Computed values

crystal; case; functional; remark; result
a-InGaZnO₄ model prepared by cooling at 270 K/ps; "Ga atom (bonded to 5 O; 3.61 Å from the defect) at an O vacancy holding two H (charge 0; as two H on metals; the missing O was bonded to 3 Zn; nearest metals Zn at 1.6 Å, Zn at 2.1 Å, Zn at 2.3 Å, Zn at 3.1 Å and In at 3.7 Å)"; LAK on r2SCAN geometries; "such values missed their lab check; a learned potential made the glass"; ⁷¹Ga quadrupolar coupling constant C_Q 14.8 MHz
amorphous indium zinc oxide with an atomic In:Zn ratio of 5:1; O atom (bonded to 3 In at 2.08 to 2.19 Å), quenched structure 2, no defects; HSE06 on r2SCAN geometries; "such values missed their lab check; a learned potential made the glass"; ¹⁷O quadrupole coupling constant (C_Q) 4.42 MHz
Si(100)-p(2×2) (clean, buckled dimers); "I atom (bonded to Hf; one of 2 alike) of intact adsorbed HfI4, coverage 0.85 × 10¹⁴ cm⁻²"; r2SCAN ΔSCF on r2SCAN+rVV10 geometries; not checked against measurements; "ΔBE(I 3d5/2) vs. I bonded to Hf in HfI₄(g) -2.29 eV; ΔBE_initial(I 3d5/2) vs. I bonded to Hf in HfI₄(g) -0.70 eV; final-state contribution to the I 3d5/2 core-level shift relative to I bonded to Hf in gas-phase HfI₄ -1.59 eV"
amorphous HfO₂ surface bearing 6.7 OH groups per nm²; reaction O-H* + HfCp(OMe)3 → O-Hf(OMe)3* + CpH (HfCp(OMe)3 = (cyclopentadienyl)trimethoxohafnium), lateral cell area: 1.19 nm²; HSE06-D3(BJ)//r2SCAN+rVV10; "r2SCAN+rVV10 missed its lab check on barriers; one patch of a glass that a learned potential made"; "barrier height measured from the adsorbed state 1.18 eV; ΔETS (vs. separated reactants) -1.60 eV"
dried amorphous SiO₂ substrate with exposed, strained silicon sites and 1.4 × 10¹⁴ free OH groups per cm²; "N atom (bonded to 2 C and Hf; one of 2 alike) of intact adsorbed Hf(NEtMe)4, coverage 0.69 × 10¹⁴ cm⁻²"; PBEsol ΔSCF on r2SCAN+rVV10 geometries; "its lab check passed, but had no case like this; one small patch, and a learned potential made the glass; the surface is metastable, as it has a lower form; at best metastable, as a reacted form is lower"; nitrogen 1s ionisation energy referred to the adsorbate-free surface's vacuum level after calibration against a single measured line 403.20 eV
AlCl₃* on Ru(0001); -; RPBE//rev-vdW-DF2; "the same calculation in rev-vdW-DF2 missed its lab check on binding energies; some starts fell apart, so it may be short-lived"; "free energy of adsorption with harmonic vibrational contributions at 200 °C and 10 Pa 0.08 eV; free energy of adsorption with harmonic vibrational contributions at 300 °C and 10 Pa 0.32 eV; free energy of adsorption with harmonic vibrational contributions at 400 °C and 10 Pa 0.56 eV"
hydroxylated α-Al2O3(0001), with 15.3 bridging OH per nm²; "band of the Si-Cl stretch of Cl bonded to Si (mixed with the motion of the slab's own bonds; one mode per cell) at the reacting site after the step O-H* + SiH2Cl2 → O-SiH2Cl* + HCl, 1.4 nm² cell"; DFT-PBEsol; "such values missed their lab check in r2SCAN+rVV10; the product may have lower forms; less sure, as it couples to atoms that were held"; ω_harm 476 1/cm
amorphous SiOCN containing 11 atomic percent hydrogen (modeled as Si₄₀O₄₀N₁₈C₁₀H₁₄); one NH3 molecule, TS, bottleneck of a single cell, ring of 10 Si + 3 N + 7 O, center 2.12 Å from nearest unperturbed host atom, min. contact H–H 1.96 Å; r2SCAN+rVV10; the glass is a bond-switching model; "harmonic wavenumber ν̃ of the highest-frequency guest mode in a rigid glass matrix 3620 1/cm; ω_harm of the guest (2nd highest mode, fixed host) 3590 1/cm; 3rd highest harmonic frequency of the guest (host atoms fixed) 3470 1/cm; 4th highest guest harmonic frequency in the frozen-host approximation 1640 1/cm; 5th highest guest harmonic frequency in the frozen-host approximation 1620 1/cm; 6th highest guest harmonic frequency in the frozen-host approximation 1080 1/cm"